{"compound": "beta-trisilicon tetranitride", "system": "Os-for-Si substitution, net spin 1 μB at charge -1 and 0 μB at charge -2, in a metastable form at charge -2", "method": "hybrid DFT (HSE06)", "remark": "one charge is never the lowest (negative U); a lower electronic state was found; such values missed their lab check", "energy released on relaxing charge state -1 from the equilibrium geometry of charge state -2 to its own [eV]": 0.79, "electron–phonon coupling strength (Huang–Rhys factor) in charge state -1, from the geometry of charge state -2": 21, "effective vibrational energy ħΩ of the charge -1 state along the -1/-2 configuration coordinate [meV]": 30, "energy released on relaxing charge state -2 from the equilibrium geometry of charge state -1 to its own [eV]": 0.74, "electron–phonon coupling strength (Huang–Rhys factor) in charge state -2, from the geometry of charge state -1": 20, "effective vibrational energy ħΩ of the charge -2 state along the -1/-2 configuration coordinate [meV]": 30}
{"compound": "monoclinic hafnium(IV) oxide", "space_group": "P2_1/c, No. 14", "system": "pair made of H at an interstitial site and H at an interstitial site, net spin 1 μB at charge -1 and 0 μB at charge -2, in a metastable form at charge -2", "method": "hybrid DFT (HSE06)", "remark": "one charge is never the lowest (negative U); the pair isn't bound at some charges; such values missed their lab check", "energy released on relaxing charge state -1 from the equilibrium geometry of charge state -2 to its own [eV]": 2.51, "energy released on relaxing charge state -2 from the equilibrium geometry of charge state -1 to its own [eV]": 2.22}
{"compound": "gallium mononitride", "system": "Pt-for-Ga substitution, net spin 2 μB at charge -1 and 1 μB at charge -2", "method": "hybrid DFT (HSE06)", "remark": "such values missed their lab check", "energy released on relaxing charge state -1 from the equilibrium geometry of charge state -2 to its own [eV]": 0.83, "electron–phonon coupling strength (Huang–Rhys factor) in charge state -1, from the geometry of charge state -2": 40, "effective vibrational energy ħΩ of the charge -1 state along the -1/-2 configuration coordinate [meV]": 18, "energy released on relaxing charge state -2 from the equilibrium geometry of charge state -1 to its own [eV]": 0.71, "electron–phonon coupling strength (Huang–Rhys factor) in charge state -2, from the geometry of charge state -1": 39, "effective vibrational energy ħΩ of the charge -2 state along the -1/-2 configuration coordinate [meV]": 15}
{"compound": "diamond cubic Si", "space_group": "Fd-3m", "system": "interstitial Be, net spin 0 μB at charge +2 and 1 μB at charge +1", "method": "HISS", "remark": "such values missed their lab check", "energy released on relaxing charge state +2 from the equilibrium geometry of charge state +1 to its own [eV]": 0.08, "energy released on relaxing charge state +1 from the equilibrium geometry of charge state +2 to its own [eV]": 0.08}
{"compound": "4H-SiC", "space_group": "P63mc", "system": "interstitial H, net spin 0 μB at charge +1 and 1 μB at charge 0", "method": "DFT (r2SCAN)", "remark": "a lower electronic state was found; one charge is never the lowest (negative U); from an extrapolated curve; such values missed their lab check", "energy released on relaxing charge state 0 from the equilibrium geometry of charge state +1 to its own [eV]": 1.38}
{"compound": "alpha-quartz SiO2", "space_group": "P3221", "system": "interstitial C, net spin 0 μB at charge +2 and 1 μB at charge +1", "method": "hybrid DFT (HSE06)", "remark": "the same atoms are lower as another defect; one charge is never the lowest (negative U); such values missed their lab check", "energy released on relaxing charge state +2 from the equilibrium geometry of charge state +1 to its own [eV]": 3.92, "energy released on relaxing charge state +1 from the equilibrium geometry of charge state +2 to its own [eV]": 2.43}